{"formula": "BiRb2", "sg": "Pnma", "xc": "r2SCAN", "formation energy from the elements [eV/atom]": -0.48}
{"formula": "B2 CoGa", "sg": "Pm-3m", "xc": "r2SCAN", "shear modulus [GPa]": 93, "elastic modulus [GPa]": 239}
{"formula": "SnAl2Ga3KP6", "sg": "P6_3mc", "xc": "HSE06", "net spin moment [μB/atom]": 0.00}
{"formula": "Sc2Si2Se", "sg": "P-6m2", "xc": "r2SCAN", "theoretical density [g cm⁻³]": 4.01, "decomposition energy (negative if stable) [meV/atom]": 107, "E_coh per atom [eV/atom]": 5.00, "density of states at the Fermi level [per eV per atom]": 0.30}
{"formula": "Al2Zn2Ca", "sg": "I4/mmm", "xc": "r2SCAN", "formation energy from the elements [eV/atom]": -0.34}
{"formula": "SnGeTe2", "sg": "Cm", "xc": "r²SCANh", "computed bandgap [eV]": 0.83}
{"formula": "SiC", "sg": "P42/mnm", "xc": "a fit to the RPA's screening (on r²SCAN's bands)", "screening wave vector [Å⁻¹]": 1.42}
{"formula": "Hf4C3", "sg": "C2/m", "case": "wavelength: 3000, thickness: 10", "xc": "r²SCAN, for the best-conducting or the mean polarisation", "remark": "above a zero of ε1 at 1.08 eV that is too damped to count", "energy of the lowest-lying plasmon mode for the most conducting or the mean polarization [eV]": 17.18}